Calculated properties

Ni4Rh2WNb (space group Cmmm) was studied in LDA (remark: doubtful: it includes the strain energy of another functional's geometry), where its ΔH_mix relative to WRhNi2 (P4/mmm) and NbRhNi2 (P4/mmm) equals 6.073 meV/atom.